Calculated properties

- Mo₂S₃Te (space group P3m1), -3% equibiaxial strain in (0001): vdW-DF2 CBM effective mass 0.57 m_e
- CdZnTe2 (space group R3m), +2% biaxial strain in the (0001) plane: GGA-PBE CBM effective mass 0.06 m_e
- hafnium zirconium oxide (HfZr₃O₈) (space group Amm2), -1% equibiaxial strain in (001): GGA-PBE CBM effective mass 0.88 m_e
- calcium strontium tin oxide (CaSrSn₂O₆) (space group P4/mmm), 3 GPa: GGA-PBEsol CBM effective mass 0.22 m_e
- h-boron nitride: GGA-PBE CBM effective mass 0.52 m_e
- calcium copper oxide (CaCu₂O₄) (space group I4₁/a), -3% equibiaxial strain in (001): r2SCAN meta-GGA CBM effective mass 2.36 m_e
- cadmium mercury zinc sulfide (Cd₂HgZnS₄) (space group P3m1), -1.6% equibiaxial strain in (0001): r2SCAN meta-GGA CBM effective mass 0.13 m_e
- WMoSe₂Te₂ (space group P3m1): DFT-LDA CBM effective mass 0.46 m_e
- sodium lanthanum zirconium oxide (NaLaZr₂O₆) (space group Amm2): GGA-PBEsol (remark: doubtful) CBM effective mass 0.80 m_e
- SnGeSi₂O₈ (space group Cmm2), -0.8% equibiaxial strain in (100): GGA-PBEsol CBM effective mass 0.32 m_e
- CaGa2Se4 (space group I-4): PBE+D3 CBM effective mass 0.24 m_e
- scandium tantalum niobium oxide (Sc₂TaNbO₈) (space group P2): optB88-vdW CBM effective mass 1.99 m_e
- Mg2ZnO3 (space group I4/mmm), -1.6% biaxial strain in the (001) plane: GLLB-SC CBM effective mass 0.35 m_e
- Al₃PAs₂ (space group I4̄m2): mBJ (remark: doubtful) CBM effective mass 0.37 m_e
- calcium aluminum zirconium oxide (CaAl₂ZrO₆) (space group R32), in the unit cell of CaAl₂TiO₆: r2SCAN meta-GGA (remark: doubtful) CBM effective mass 1.30 m_e
- yttrium indium aluminum nitride (Y₂In₃AlN₆) (space group Cm): r2SCAN meta-GGA CBM effective mass 0.12 m_e